Simulation summary

Compound; Functional; Remark; Result
one Na atom on free-standing pristine monolayer 1H-MoTe2; rev-vdW-DF2 on r2SCAN+rVV10 geometries; not checked against measurements; permeation barrier across the sheet, referenced to the landing site 3.52 eV
one Ag atom adsorbed on a freestanding 1H-MoS₂ monolayer bearing one upper-surface V_S, at 2% biaxial tension; RPBE on r2SCAN+rVV10 geometries; not checked against measurements; "through-sheet diffusion barrier from above, starting at the landing site 5.12 eV; through-layer migration barrier for an atom landing on the lower face, relative to its landing site 3.88 eV"
Cs adatom on free-standing 1L 1H-WS₂ with one V_W point defect; HSE06+rVV10 on r2SCAN+rVV10 geometries; not checked against measurements; permeation barrier across the sheet, referenced to the landing site 5.57 eV
one Pt atom on free-standing pristine monolayer 1T-SnS2; RPBE on r2SCAN+rVV10 geometries; not checked against measurements; permeation barrier across the sheet, referenced to the landing site 2.20 eV